Simulation summary

## Y<sub>3</sub>Pd<sub>2</sub>Zn (#164), point defect V<sub>Y</sub><sup>0</sup> (next to 7 Pd, 6 Y and 1 Zn), 36-atom cell, chemical potentials of the pure elements
optB88-vdW results
remark: doubtful: it includes the strain energy of another functional's geometry
ΔE<sub>f</sub>: 1.22 eV

## Cd5HgO6 (C2/m), Au substituting for Cd (site 2 of 3), 1 in 15
HISS results
density of states N(E) averaged over approximately E<sub>F</sub> ± 0.4 eV: 0.059 states/eV per atom

## Ti2NbB4 (Immm)
MACE-MPA-0 (machine-learned potential) results
lowest optical phonon frequency at Γ (imaginary shown as negative): 218.6 1/cm

## BaLaSi<sub>2</sub> (#63), (100)-oriented surface, 6.8 Å thick film
r2SCAN+rVV10 results
remark: doubtful: it includes the strain energy of another functional's geometry
γ<sub>surf</sub>: 1.11 J/m2

## SnS<sub>2</sub> (#205)
M05-2X results
theoretical energy band gap: 1.34 eV
expt.: SnS2 (hexagonal, P-3m1): band gap 2.3 eV

## Sr<sub>2</sub>Ag<sub>2</sub>PBi (#156)
PBEsol results
single-crystal elastic constant C33: 50.89 GPa
single-crystal elastic constant C44: 26.84 GPa
Poisson's ratio (Hill): 0.255
longitudinal sound speed in the polycrystalline material: 3.500 km s⁻¹
polycrystalline transverse sound velocity: 2.008 km s⁻¹
θ<sub>D</sub> from elastic constants: 224.7 K

## SrCo2Al9 (P6/mmm), Ni substituting for Co, 1 in 4
PBEsol results
substitution energy: 0.20 eV

## MoN (#159), point defect Zr<sub>Mo</sub> (site 1 of 2), 1-in-16 replacement
PBEsol results
substitution energy: -1.73 eV

## Nb<sub>14</sub>MoIn (#123)
HSEsol results
density of states N(E) averaged over approximately E<sub>F</sub> ± 0.4 eV: 0.860 states/eV per atom

## Ag2InBS4 (I-4)
r2SCAN+D4 results
heat of formation: -0.51 eV/atom

## Rb4OBr2 (I4/mmm), (001) surface, 8.5 Å film
r2SCAN results
conduction band minimum below the vacuum level: 1.04 eV

## CsAgCl<sub>3</sub> (#139)
r2SCAN results
remark: doubtful
density of states N(E) averaged over approximately E<sub>F</sub> ± 0.4 eV: 0.227 states/eV per atom

## Zn6Cd2SeTe7 (Pmm2)
r2SCAN results
m<sub>e</sub>*: 0.12 m₀

## Ag<sub>4</sub>In<sub>4</sub>Te<sub>3</sub>Se<sub>5</sub> (#1)
PET-OMat-S (machine-learned potential) results
incompressibility: 40 GPa

## AgCuSb (#129), (100)-oriented surface, 12.5 Å thick film
r2SCAN+SOC results
density of states N(E) averaged over approximately E<sub>F</sub> ± 0.2 eV: 0.335 states/eV per atom

## Y3Pt2Si3 (Cmcm), Al substituting for Si (9-fold site), 1 in 18
r2SCAN+SOC results
density of states N(E) averaged over approximately E<sub>F</sub> ± 0.4 eV: 0.353 states/eV per atom

## Y<sub>3</sub>As<sub>2</sub>Bi (#164)
PBEsol results
lowest optical phonon frequency at Γ (imaginary shown as negative): 83.68 1/cm

## AuZn2Ga, (110) film, about 7 Å thick, with Hf for the outermost Au
WC results
density of states N(E) averaged over approximately E<sub>F</sub> ± 0.2 eV: 0.518 states/eV per atom

## SrMgAgAl<sub>2</sub> (#44), (010)-oriented surface, 9.0 Å thick film
r2SCAN results
mean nearest-neighbour distance: 2.769 angstrom
extent of the slab's atomic coordinates along the surface normal: 6.801 angstrom
minimum interatomic distance: 2.574 angstrom

## Cu9Al2Ge (P4/mmm), Sb substituting for Ge, 1 in 4
r2SCAN results
density of states N(E) averaged over approximately E<sub>F</sub> ± 0.4 eV: 0.290 states/eV per atom

## BaPdP (#109), (100)-oriented surface, 10.9 Å thick film
TM results
electron work function: 2.97 eV

## ZrBrCl (#160), sheet, N = 4 layers
r2SCAN+D3(BJ) results
remark: doubtful
conduction band minimum below the vacuum level: 4.13 eV

## YScO3 (R3), Pb substituting for Sc (site 2 of 2), 1 in 8
LDA results
theoretical largest eigenvalue gap in the neighborhood of the Fermi level: 2.767 eV
theoretical gap between the highest occupied and lowest unoccupied levels: 0.184 eV
expt.: YScO3 (phase not stated): band gap 5.8 eV (film, co-sputtered on Ge)

## β-Li<sub>3</sub>VF<sub>6</sub>, point defect v<sub>F</sub><sup>0</sup> (site 1 of 9), calculated in a cell of 60 atoms
r2SCAN results
mean outward NN displacement Δr around the defect: 0.271 angstrom
maximum host-atom displacement Δr<sub>max</sub>: 0.387 angstrom

## ordered Hf<sub>0.75</sub>Ti<sub>0.25</sub>N (#65)
HSE06 results
density of states N(E) averaged over approximately E<sub>F</sub> ± 0.4 eV: 0.278 states/eV per atom

## BaSrGe3 (Cmcm), (001) surface, 8.4 Å film
SG4 results
remark: doubtful: it includes the strain energy of another functional's geometry
γ<sub>surf</sub>: 0.63 J/m2

## Y<sub>6</sub>P<sub>2</sub>As<sub>3</sub>Sb (#12)
r2SCAN results
heat of formation: -1.76 eV/atom

## K<sub>2</sub>OsBr<sub>6</sub> (#12), (001)-oriented surface, 11.9 Å thick film
PBEsol results
electron work function: 5.15 eV

## Sc<sub>10</sub>Ag<sub>8</sub>TlCd (#139)
PBEsol results
V/N: 19.8 A^3/atom

## Sc<sub>5</sub>BiSe<sub>4</sub> (#71), (001)-oriented surface, 9.7 Å thick film
r2SCAN results
γ<sub>surf</sub>: 0.91 J/m2

## Ba2CaS3 (Immm)
HSE06 results
theoretical E<sub>g</sub> (direct): 3.276 eV

## Co3PdNi2 (P-6m2)
PBEsol results
density of states N(E) averaged over approximately E<sub>F</sub> ± 0.4 eV: 1.121 states/eV per atom
spin polarization near E<sub>F</sub>: -68.62 %
largest local magnetic moment (spin contribution): 1.790 Bohr magnetons